Computed values

[ωB97X-D3(BJ)] transition state for the gas-phase protolysis reaction RhF6 + HCOOH → Rh(HCOO)F5 + HF, quartet path, step 1 of 3: Rh–F distance (bond broken in the reaction) = 1.89 Å, Mayer bond order for the rhodium–fluorine bond that undergoes cleavage in the reaction = 0.70, H–O distance (bond broken in the reaction) = 0.97 Å, Mayer bond order for the hydrogen–oxygen bond that undergoes cleavage in the reaction = 0.91, r_Rh–O (bond formed during the reaction) = 2.56 Å, bond order (Mayer) of the Rh–O bond formed on going from reactants to products = 0.11
[ωB97X-D3(BJ)] transition state for the gas-phase protolysis reaction Rh(NH2)F5 + NH3 → Rh(NH2)2F4 + HF, multiplicity 4: d(Rh–F) of the breaking bond = 2.78 Å, MBO of the breaking Rh–F bond = 0.14, d(H–N) of the breaking bond = 1.58 Å, MBO of the breaking H–N bond = 0.17, forming Rh–N bond length = 2.78 Å, Mayer bond order of the developing rhodium–nitrogen bond = 0.15
[ωB97X-D3(BJ)] vapor-phase conversion of RhF6 and GeH3 into RhF5 and GeH3F by an abstraction mechanism: r(Rh–F) of the reacting bond in the first reactant = 1.81 Å, MBO(Rh–F) for the reacting bond in the first reactant = 0.90, Rh Hirshfeld charge (first reactant) = 1.05 e
[ωB97X-D3(BJ)] transition state for the gas-phase protolysis reaction RhF5I + HI → RhF4I2 + HF, multiplicity 4: d(Rh–F) of the breaking bond = 1.92 Å, MBO of the breaking Rh–F bond = 0.62, d(H–I) of the breaking bond = 1.71 Å, MBO of the breaking H–I bond = 0.76, forming Rh–I bond length = 2.59 Å, Mayer bond order of the developing rhodium–iodine bond = 0.82